{"compound": "(O2)_i in amorphous In–Ga–Zn–O (In:Ga:Zn = 2:3:1)", "system": "site next to a void, relaxing at q = 0 to triplet O2 with no O–metal bonds", "method": "HISS", "remark": "a learned potential made the glass; not checked against measurements, and a related check on crystals missed; one site in one model", "effective U of the defect [eV]": -0.86}
{"compound": "vapor-phase conversion of Ni(CH2CHCH2)2 and Si2H6 into NiH(CH2CHCH2) and CH2CHCH2SiH2SiH3 by exchange of ligands", "method": "CCSD(T)//ωB97X-D3(BJ)", "remark": "not checked against measurements; a large T1 diagnostic", "enthalpy change of the reaction at 298 K [kJ mol⁻¹]": 158.4}